Calculated properties

MnVO4 (Pnma) by r²SCAN+U → theoretical density 3.88 g/cm3, energy above the convex hull of competing phases 3 meV atom⁻¹
monoclinic MnO6RhSm2 (P21/c) by r2SCAN → theoretical density 7.87 g/cm3, energy above the convex hull of competing phases 18 meV atom⁻¹
tetragonal AgAu5Si (P4/mmm) by rev-vdW-DF2 → theoretical density 15.05 g/cm3, energy above the convex hull of competing phases -3 meV atom⁻¹, density of states at the Fermi level 0.31 per eV per atom
rhombohedral Bi2GeTe4 (R-3m) by vdW-DF3-opt2 → theoretical density 7.35 g/cm3, energy above the convex hull of competing phases 4 meV atom⁻¹ [observed: density 7.54 g/cm³ (hexagonal)]
rhombohedral CLu2 (R-3m) by vdW-DF-cx → theoretical density 10.01 g/cm3, energy above the convex hull of competing phases -55 meV atom⁻¹, density of states at the Fermi level 0.84 per eV per atom
orthorhombic Ba3Te7Th (Imm2) by r²SCAN+rVV10 → theoretical density 6.05 g/cm3, energy above the convex hull of competing phases 27 meV atom⁻¹, energy of cohesion 4.34 eV per atom
tetragonal FeMn3 (P4/mmm) by r2SCAN → theoretical density 7.00 g/cm3, energy above the convex hull of competing phases 49 meV atom⁻¹, energy of cohesion 3.54 eV per atom, density of states at the Fermi level 0.44 per eV per atom
tetragonal BCu2GaS4 (I-4) by r2SCAN → theoretical density 4.29 g/cm3, energy above the convex hull of competing phases 9 meV atom⁻¹, energy of cohesion 4.15 eV per atom